Computed values

## WMo$_{2}$Cr (space group F$\bar{4}$3m, cubic), under biaxial strain of -2.25% in the (001) plane, other dimensions fixed
PBEsol results
remark: without LO-TO splitting
maximum zone-center phonon frequency (no LO-TO splitting): 285 1/cm

## NiAs-type TiS, [1$\bar{1}$00] axis strained uniaxially by -3.6%
PBEsol results
remark: without LO-TO splitting
maximum zone-center phonon frequency (no LO-TO splitting): 367 1/cm

## Mo$_{3}$S$_{4}$SeTe (space group Cm, monoclinic), at a pressure of 2 GPa
r²SCAN+D3(BJ) results
remark: without LO-TO splitting
maximum zone-center phonon frequency (no LO-TO splitting): 447 1/cm

## ordered Mg$_{0.5}$Zn$_{0.5}$Te (space group I$\bar{4}$2d, tetragonal), under biaxial strain of -0.5% in the (110) plane
HSE06 results
remark: without LO-TO splitting
maximum zone-center phonon frequency (no LO-TO splitting): 260 1/cm

## GeNb$_{3}$C$_{3}$Sn (space group Pmm2, orthorhombic)
rVV10 results
remark: without LO-TO splitting
maximum zone-center phonon frequency (no LO-TO splitting): 628 1/cm

## Hf$_{2}$SnS$_{6}$ (space group P$\bar{3}$m1, trigonal), at a pressure of 0.5 GPa
r²SCAN+D3(BJ) results
remark: without LO-TO splitting
maximum zone-center phonon frequency (no LO-TO splitting): 366 1/cm

## SrCaAl (space group P4/nmm), on the lattice of SrCaZn
PET-MAD-S 1.6 (machine-learned potential) results
remark: without LO-TO splitting
maximum zone-center phonon frequency (no LO-TO splitting): 218 1/cm

## YAuSi (space group P-6m2)
PBEsol results
remark: without LO-TO splitting
maximum zone-center phonon frequency (no LO-TO splitting): 322 1/cm

## HfRuNiAl (space group F-43m)
LDA results
remark: without LO-TO splitting
maximum zone-center phonon frequency (no LO-TO splitting): 299 1/cm

## ordered Mg$_{0.25}$Cd$_{0.25}$Hg$_{0.25}$Zn$_{0.25}$S (space group Pm, monoclinic)
BEEF-vdW results
remark: without LO-TO splitting
maximum zone-center phonon frequency (no LO-TO splitting): 341 1/cm

## Na4H2ClBr (space group P2/m), at 6 GPa
HSE06 results
remark: without LO-TO splitting
maximum zone-center phonon frequency (no LO-TO splitting): 836 1/cm

## Sr2Mg2Pt2Si3Ge (space group C2)
PBEsol results
remark: without LO-TO splitting
maximum zone-center phonon frequency (no LO-TO splitting): 386 1/cm

## Cs2SrMnBr6 (space group P-3m1)
r²SCAN results
remark: without LO-TO splitting
maximum zone-center phonon frequency (no LO-TO splitting): 200 1/cm

## ordered Ge$_{0.625}$Si$_{0.375}$ (space group Pm, monoclinic)
Tersoff (force field) results
remark: without LO-TO splitting
maximum zone-center phonon frequency (no LO-TO splitting): 445 1/cm

## rhombohedral CsNa₂CeCl₆ (space group R3)
PBEsol results
remark: without LO-TO splitting
maximum zone-center phonon frequency (no LO-TO splitting): 248 1/cm

## TiMoSSe$_{3}$ (space group P3m1, trigonal), under biaxial strain of +0.8% in the (0001) plane
r²SCAN+D3(BJ) results
remark: without LO-TO splitting
maximum zone-center phonon frequency (no LO-TO splitting): 384 1/cm

## Hf2ZrGa3Al6 (space group Fmmm), +1.6% biaxial strain in the (001) plane, other dimensions held
r²SCAN results
remark: without LO-TO splitting
maximum zone-center phonon frequency (no LO-TO splitting): 315 1/cm

## monoclinic K₄BaSnSe₂Te₂ (space group Pm)
r²SCAN results
remark: without LO-TO splitting
maximum zone-center phonon frequency (no LO-TO splitting): 233 1/cm

## CdTlAs3O6 (space group R3)
HSE06 results
remark: without LO-TO splitting
maximum zone-center phonon frequency (no LO-TO splitting): 834 1/cm

## Al$_{2}$GeTe (space group I$\bar{4}$2d, tetragonal)
PBEsol results
remark: without LO-TO splitting
maximum zone-center phonon frequency (no LO-TO splitting): 381 1/cm

## ScO2 (space group P-1), +1% uniaxial strain along [001]
PBEsol results
remark: without LO-TO splitting
maximum zone-center phonon frequency (no LO-TO splitting): 1043 1/cm

## ordered InTe$_{0.5}$Se$_{0.5}$ (space group Cm, monoclinic), [010] axis strained uniaxially by +1%
r²SCAN+D3(BJ) results
remark: without LO-TO splitting
maximum zone-center phonon frequency (no LO-TO splitting): 207 1/cm

## PdCu$_{2}$Sn$_{4}$ (space group R$\bar{3}$m, rhombohedral)
r²SCAN results
remark: without LO-TO splitting
maximum zone-center phonon frequency (no LO-TO splitting): 192 1/cm

## Y$_{2}$Ag$_{3}$ (space group I4/mmm, tetragonal)
PBEsol results
remark: without LO-TO splitting
maximum zone-center phonon frequency (no LO-TO splitting): 162 1/cm